Task: estimate the HSE result for RbLuRuH6 (F-43m, cubic).
Answer: computed smallest valence-to-conduction band gap at the same k-point 3.612 eV

Task: estimate the HSE result for TlBiF4 (P4/mmm).
Answer: computed smallest valence-to-conduction band gap at the same k-point 5.165 eV